Simulation summary

compound & space group & method & shear modulus [GPa] & tensile modulus [GPa] \\
\hline
Na2La14Ge7Te8 & R-3m & r²SCAN & 30 & 76 \\
WTeSe & R3m, no. 160 & r²SCAN+rVV10 & 34 & 81 \\